Ga3AlP4 in Cm was studied in SevenNet-0+D3(BJ) (machine-learned potential), where its V/N equals 20 Å3/atom.
the magnesium zinc oxide MgZn₂O₃ in #156 (uniaxial strain ε = +2.4% along [11-20]) was studied in r²SCAN, where its V/N equals 12 Å3/atom.